Calculated properties

crystal; space group; system; theory; remark; result
La₆IO₁₂; R3̄; -; DFT-r2SCAN; -; "energy above the ground-state hull 33 meV atom⁻¹; cohesive energy of the solid 6.15 eV atom⁻¹; ρ_calc 6.14 g/cm3; formation energy with SOC -3.046 eV atom⁻¹"
cesium mercury thorium sulfide (Cs₂Hg₂ThS₅); P2/c; -; r2SCAN+rVV10; -; "electric field gradient (EFG) Vzz at mercury nuclei -53.5 ×10²¹ V/m²; EFG asymmetry parameter η at the Hg site 0.19"
Er2SiO4S; Cmce; -; DFT-r2SCAN; -; polaron mass for holes 2.3 mₑ
intermetallic Rh₂AuIn₄; R3̄m; -; DFT-r2SCAN; -; "electric field gradient (EFG) Vzz at gold nuclei -40.6 ×10²¹ V/m²; EFG asymmetry parameter η at the Au site 0.00; magnitude of the Au quadrupole coupling constant 537 MHz; maximum gold nuclear quadrupole resonance (NQR) frequency 268 MHz"
AuSnSe2; R-3m; -; DFT-r2SCAN; -; "electric field gradient (EFG) Vzz at gold nuclei 2.16 ×10²¹ V/m²; EFG asymmetry parameter η at the Au site 0.00; magnitude of the Au quadrupole coupling constant 28.6 MHz; maximum gold nuclear quadrupole resonance (NQR) frequency 14.3 MHz"
a-SiO₂/Ta₃Ti interface; -; -; DFT-r2SCAN; a learned potential made the glass; ideal work of separation with unrelaxed surfaces 2.679 J/m^2
manganese cobalt phosphide (MnCoP₆); C2/m; -; r2SCAN+SOC; -; "magnetocrystalline anisotropy energy per unit volume 0.13 MJ/m³; magnetocrystalline energy 0.097 meV per magnetic atom"
BaGe₄O₉; P321; Baᵢ defect; r2SCAN with HSE06 band edges; -; "unpaired electron count at charge +2 0.00; unpaired electron count at charge +1 1; unpaired electron count at charge 0 0.00"
Ba3Ti2O7; Fmm2; Nb on Ti's site; DD-RSH-CAM; further charges may be stable; E_CBM - E(0/+) 0.68 eV
MgSiAsP; Cc; -; DFT-r2SCAN; -; polaron mass for holes 0.45 mₑ
lanthanum cobalt nitride (La₂CoN₂); I4/mmm; -; r2SCAN+SOC; -; orbital magnetic moment of cobalt with spins along c 0.045 μB
ordered ZnTe₀.₈Se₀.₂; P3m1; p-type carriers; HSE06+SOC; -; "(PF/τ)_max (300 K, abs(S) ≥ 100 μV/K) 1.4 ×10¹⁰ W/(m K² s); (PF/τ)_max (600 K, abs(S) ≥ 100 μV/K) 6.8 ×10¹⁰ W/(m K² s); (PF/τ)_max (900 K, abs(S) ≥ 100 μV/K) 16 ×10¹⁰ W/(m K² s)"